First-principles data

Q: What does DFT-PBEsol give for Si1 Sn1 (#194)?
A: The energy of formation is 0.33 eV/atom.

Task: estimate the DFT (LDA) result for Mo1 Se1 Te1 (#164).
Answer: energy of formation -0.50 eV/atom